Simulation summary

| crystal | case | functional | ⁶⁹Ga quadrupolar coupling constant CQ [MHz] | local spin population from Voronoi analysis [electrons] |
|---|---|---|---|---|
| gallium(III) nitride | Rh(Ga), charge +1, spin 1/2, about C1 symmetry, nucleus: Ga with 4 N at 1.93 to 1.98 Å, 3.25 Å from the atom with the most spin | PBEsol on HSE06 geometries | 12.1 | 0.009 |